compound  symmetry  system  theory  remark  ZPL energy for hole capture by the 0 charge state [eV]  reorganisation energy λ for hole capture by a centre of charge 0 [eV]  emission FWHM at room temperature for hole capture in charge state 0 [eV]
tetragonal ordered Mg0.5Zn0.5Se  P-4m2  K interstitial defect (K_i), alloy with an ordered atomic arrangement  r2SCAN+rVV10 with HSE06 band edges  the carriers may be the host's own; a lower state may be missing  2.57  0.65  0.44